Computed values

tungsten carbide [P-6m2], freestanding 1.26-nm-thick (10-10)-oriented thin film, 10 atomic planes, top and bottom surfaces differ, upper one terminated by C by r²SCAN (remark: this method missed its lab check on elements' work functions; magnetic here, unlike the bulk, perhaps spuriously) -> average work function of the top and bottom surfaces 5.38 eV
gas-phase reaction TaH3Cp2 → TaHCp2 + H2 by PBE0-D3(BJ) (remark: not checked against measurements) -> 298 K enthalpy of reaction 129.2 kJ/mol, entropy change on reaction at a temperature of 298 K and a pressure of 1 bar 143 J/(mol K)
(101) face of alpha-cristobalite SiO2 carrying 4.9 hydroxyls per square nanometre as single silanols, O atom (in Cl2HMoO2; bonded to Mo) of the adsorbed product of the step O-MoOCl3* + H2O → O-MoOCl2(OH)* + HCl (earlier: MoOCl4 binds at O-H and loses Cl as HCl), θ = 0.61 nm⁻² by r²SCAN ΔSCF on r²SCAN+rVV10 geometries (remark: its lab check passed, but had no case like this; the product may have lower forms) -> E_B(O 1s) (adsorbate-free surface E_vac = 0, calibrated to one experimental line) 537.65 eV, O 1s chemical shift referenced to the substrate's own O 1s line -0.32 eV, O 1s initial-state shift vs. the substrate line 1.28 eV, screening component of the substrate-referenced oxygen 1s binding-energy shift -1.60 eV
substitutionally doped 2H-WS2 (P63/mmc, V on W, site fraction 12.5%, N_V = 2.3×10²¹ cm⁻³), bulk layered material, ordered neutral dopants, lattice constants fixed at pristine r2SCAN+rVV10 values, SOC neglected by TASK on r²SCAN+rVV10 geometries (remark: not checked against measurements) -> mean energy of the lowest majority-spin V d level in the valence band (above the valence band edge) -1.27 eV, bottom of the lowest majority-spin V d level in the valence band (above the valence band edge) -1.47 eV, top of the lowest majority-spin V d level in the valence band (above the valence band edge) -1.08 eV, filling of the lowest majority-spin V d level in the valence band 100 %, share on V of the lowest majority-spin V d level in the valence band 33 %
the first transition state in the aqueous cleavage of the Si-O bond of Si(OH)3-OGe(OH)3 (a cluster model of SiGe's oxide) by water (helped by H3PO4), 3 further explicit waters, etchant at 1 mol/L, associative path; at this point: Si-O forms by ωB97M-V/SMD//B3LYP-D4 -> WBI of the Si–O bond to the leaving group 0.73, IAO partial charge of the central Si 1.90 e, leaving O atom charge (IAO) -0.98 e, Si-O WBO (bond being formed) 0.22
amorphous TiO2 with 4.1 OH per nm², reaction O-H* + TiCl4 → O-TiCl3* + HCl at a full inhibitor layer of acetic acid (bound by AcOH + OH* → C2H3O2* + H2O; 4.1 per nm²), less one molecule per cell,, 1.46 nm² cell by r²SCAN+rVV10 (remark: one patch of a glass that a learned potential made) -> H–Cl distance of the forming or breaking bond in the activated complex 1.61 Å, Ti–O distance of the forming or breaking bond in the activated complex 1.86 Å, O–H distance of the forming or breaking bond in the activated complex 1.14 Å, Ti–Cl distance of the forming or breaking bond in the activated complex 2.98 Å
Si–N bond cleavage by aqueous H2F3⁻ in the silicon nitride cluster model SiF3-NHSiH3, 3 extra explicit H2O, [etchant] = 1 M, associative alternative to the lowest pathway found by PBE0-D3(BJ)/SMD//B3LYP-D4 (remark: this method missed its lab check; ωB97M-V's Si-N barriers are far below those from measured etch rates) -> effective activation Gibbs energy at 25 °C (maximum rise above the lowest preceding minimum, reactants included) 36.0 kJ/mol
2×1-reconstructed clean Ge(001), reaction PH3(g) → PH2* + H* (dissociative adsorption; PH2 goes to the Si atom and H to the Ge atom) at the two atoms of one dimer (bare Ge and bare Si), 2.56 nm² slab cell by HSE06-D3(BJ)//r²SCAN+rVV10 (remark: not checked against measurements) -> E_ads of the unreacted molecule (negative = bound) -1.33 eV, reaction energy relative to the separated reactants -1.91 eV
zirconium mononitride [Fm-3m], γ-line for a rigid shift of 1/2[1-10] on the (110) plane, biaxially stretched by 2% in the plane by PBEsol on r²SCAN geometries (remark: not checked against measurements) -> unstable stacking energy, atoms relaxed only perpendicular to the fault plane 1413 mJ/m²
amorphous In-Ga-Zn oxide (In:Ga:Zn = 1:4:1), O atom (bonded to 1 In and 2 Ga at 1.86 to 2.19 Å), defect-free, quenched sample 2 by r²SCAN (remark: such values missed their lab check; a learned potential made the glass) -> NQCC C_Q for ¹⁷O 6.49 MHz, electric field gradient asymmetry parameter 0.24
e + TaH4 → H + TaH3+ + 2e (dissociative ionization, gas phase) by r²SCAN-D4//ωB97X-D3(BJ) (remark: not checked against measurements) -> 0 K thermochemical limit for the reaction 10.76 eV
O diffusion toward the bulk at the Al-terminated RuAl(100) surface, O areal density 1.4 nm⁻², initial state: most stable surface site, final state: most stable subsurface site no deeper than 2.15 Å by RPBE on rescaled rev-vdW-DF2 geometries (remark: not checked against measurements) -> overall classical barrier height (ZPE excluded) 4.21 eV
outward diffusion of O at the Pt(111) surface, 2.1 O atoms/nm², from its most stable site up to 2.15 Å deep to that on the surface by rev-vdW-DF2 -> overall classical barrier height (ZPE excluded) 0.75 eV, barrier zero-point correction ΔZPE -0.03 eV, prefactor of the rate constant at 300 °C 8.9e+12 s⁻¹
Mo_2 cluster on the clean α-MoO3(010) surface, no reaction with the surface by rev-vdW-DF2 (remark: the same calculation in r2SCAN+rVV10 missed its lab check; an atom lies within the surface) -> energy of the heaped or upright form less the flat-lying form 0.58 eV
GaN (wurtzite), Li content 4.17% and Nb content 4.17% of cation sites, σ = 0, single SQS configuration, Ga44Li2Nb2N48 by r²SCAN+rVV10 (remark: not checked against measurements) -> c-axis longitudinal speed of sound under open-circuit conditions 7.83 km/s
reaction Ti(N(CH3)2)2Cl2* + H* → Ti(N(CH3)2)2Cl* + HCl* on Al-terminated γ-TiAl(110) by harmonic transition-state theory on r²SCAN+rVV10//rev-vdW-DF2 (remark: the same calculation in rev-vdW-DF2 missed its lab check on barriers; the energy of spin polarization is rev-vdW-DF2's; the slab's lower magnetic state isn't used) -> log10 of the forward rate constant in s⁻¹ at 200 °C, per site at unit coverages -12.8, log10 of the forward rate constant in s⁻¹ at 300 °C, per site at unit coverages -8.1, log10 of the forward rate constant in s⁻¹ at 400 °C, per site at unit coverages -4.9, 300 °C reverse rate constant per site at unit coverages, log10(k/s⁻¹) 6.3
monoclinic hafnium dioxide, ruthenium interstitial, charge +1, spin 1/2, about Ci symmetry, nucleus: Hf with 7 O at 2.03 to 2.28 Å, 3.3 Å from the atom with the most spin, mean of 2 alike by HSE06 -> integrated spin magnetization in the atom's Voronoi volume 0.000 electrons
MgF2(110), reaction Mg* + 2 F* + HI(g) → Mg vacancy + MgFI(g) + HF(g) at a top Mg atom (originally bonded to 5 F), lateral cell area of 1.58 nm² by HSE06-D3(BJ)//r²SCAN+rVV10 (remark: r2SCAN+rVV10 missed its lab check on which materials etch) -> energy of the overall reaction per atom removed 5.57 eV
the gas-phase dissociative ionization e⁻ + Si(SiMe3)F2 → Si(SiMe3)F⁺ + F + 2 e⁻ by B2GP-PLYP-D3(BJ)//ωB97X-D3(BJ) (remark: not checked against measurements) -> 0 K thermochemical limit for the reaction 12.83 eV
electron-impact ion-pair formation from gas-phase Ir(OH) giving Ir⁺ + OH⁻ by PBE0-D3(BJ)//ωB97X-D3(BJ) (remark: not checked against measurements; a ground state's spin is unsure) -> 0 K thermochemical limit for the reaction 10.50 eV
gaseous MoHCl3 by ωB97M-V//PBE0-D3(BJ) -> spin multiplicity of the ground state 3
the reaction Mo(PhMe)2* → Mo(PhMe)* + PhMe* on Mo(110) by RPBE//rev-vdW-DF2 (remark: the path may rise further; only an estimate, as no saddle converged) -> E_TS − E_IS, with the adsorbed reactant as initial state 1.05 eV, E_a,app (from the gas-phase reactant) 1.09 eV
gaseous RuI2 by PBE0-D3(BJ) (remark: spin-orbit coupling is treated only roughly) -> energy of the broken-symmetry triplet relative to the quintet 73.4 kJ/mol
IGZO [P2/m], lithium on the zinc site paired with a hydrogen interstitial, row-ordered Ga/Zn, charge state 0, C1 symmetry by PBEsol at r²SCAN's lattice -> bond length r(H–O) in the defect centre 1.027 Å, d(H···O) from the defect H to the closest acceptor it faces 1.61 Å, bond length r(Li–H) in the defect centre 1.823 Å